Computed values

Calculations on Sn_Ga with added F near the a-Al2O3/a-InGaZnO4 interface (0.6 Å into the a-InGaZnO4 from interface 1) with HSE06 (remark: one site in one model; includes a wider rearrangement of the stack; not checked against measurements) yield a F binding energy relative to interstitial F 6.3 Å into a-InGaZnO4, positive if bound, EF at the VBM of a-InGaZnO4 of -1.51 eV and a binding energy (positive if bound) relative to interstitial F 6.3 Å into the amorphous InGaZnO4, Fermi level at the CBM of amorphous InGaZnO4 of -0.90 eV.